DFT results

- NaAlSTe [Pmm2], Sb substituting for Te, 1 in 8: r²SCAN calculated width of the largest electronic gap close to EF 0.431 eV, calculated energy gap between occupied and unoccupied states 0.431 eV
- titanium palladium silicide TiPdSi₂ [P2₁/m, #11], (010) surface, t_film = 7.1 Å: PET-OMAD-S (machine-learned potential) E_surf 1.4 J/m2
- hafnium zirconium oxide HfZr₃O₈ [Pmm2, #25], F-on-O substitution (site 5 of 6), 1/16 substitution: LDA calculated width of the largest electronic gap close to EF 3.218 eV, calculated energy gap between occupied and unoccupied states 0.000 eV
- C15 Zn₂Zr [Fd3̄m, #227], Nb-on-Zr substitution, 1/8 substitution: r²SCAN length of lattice vector a 7.313 Å, average distance from the dopant site to its 16 nearest neighbors 3.033 Å, volumetric strain based on volume per atom -1.320 %
- CrNa₄O₈S [Amm2, #38]: PET-MAD-S 1.6 (machine-learned potential) highest Γ-point phonon frequency of the simulation cell 1128 cm^-1, formation energy referenced to the Cmcm phases of Na₂CrO₄ and Na₂SO₄ 2.786 meV per atom
- Al₂NP [R3m, #160], (112̄0) surface, t_film = 10.3 Å: PBE+D3 calculated Eg^dir 0.806 eV
- SnGeSeTe [R3m], (11-20) surface, 8.5 Å film: HSE06 calculated band gap Eg 1.2 eV
- B4 OZn, neutral O vacancy, calculated in a cell of 36 atoms: PBE+D3 calculated width of the largest electronic gap close to EF 1.956 eV, calculated energy gap between occupied and unoccupied states 1.956 eV [experimental value: undoped OZn (P63mc): band gap 3.2 eV (300 K)]
- GeSi [P3m1, #156], neutral Ge interstitial, 32-atom simulation cell, Ge-rich chemical potentials: PBEsol formation energy E_f 3.1 eV
- FeSi-type MnSi, (001) surface, t_film = 4.5 Å: RPBE net magnetic moment μ 1.2 Bohr magnetons per atom
- In₂SSe [P3̄m1, #164]: PBE+D3(BJ) calculated Eg^dir 0.550 eV
- PtCu3 [Pm-3m], (111) surface, 10.8 Å film: r²SCAN vacuum work function 5.1 eV
- scandium zirconium gallium germanide ScZrGa₂Ge₂ [Amm2, #38], (010) surface, t_film = 7.7 Å: PBEsol vacuum work function 4.1 eV
- In₂SeTe [P3m1, #156]: r²SCAN+D3(BJ) length of lattice vector a 4.177 Å, unit-cell parameter c 17.30 Å, mass per unit volume 5.544 g/cm3, mean distance to the closest neighbouring atom 2.741 Å, mean layer spacing 8.647 Å
- Ti-Mo compound TiMo [Cmmm, #65], (100) surface, t_film = 6.3 Å: PBE E_surf 2.5 J/m2
- Ge₄Si₃Sn [I4̄2m, #121], neutral Sn interstitial, pure-element reservoirs, 32-atom supercell: r²SCAN (remark: doubtful) formation energy E_f 4.4 eV
- vanadium nitride V₂N₃ [P3̄m1, #164]: PET-OMAD-S (machine-learned potential) V/N 8 A^3/atom
- C₃Si₅ [P4̄3m, #215], In-on-Si substitution (next to 4 Si), 1/20 substitution: r²SCAN energy of substitution 4.5 eV
- Y-Ag compound YAg₂ [I4/mmm, #139], Ta-on-Y substitution, 1/9 substitution: LDA density of states within about 0.4 eV of the Fermi energy 0.407 states/eV per atom
- magnesium cadmium selenide MgCdSe₂ [R3̄m, #166]: PBEsol heat of formation -0.8 eV atom⁻¹
- iron aluminum boride FeAl₂B₆ [R3̄m, #166]: PBEsol density of states within about 0.4 eV of the Fermi energy 0.201 states/eV per atom, spin polarization near EF 28.16 %, maximum site-projected spin moment 1.934 μB
- iron iodide FeI₂ [P3̄m1, #164], free-standing 2D crystal, 2 ML: rev-vdW-DF2 (remark: not the ground state) vacuum work function 5.1 eV
- TaNbP2 [Pmm2], (010) surface, 5.0 Å film: PBEsol vacuum work function 4.6 eV
- AsO₈PSb₂ [Pm, #6]: r²SCAN directional harmonic mean hole mass ⟨1/mh*⟩⁻¹ 0.768 m_0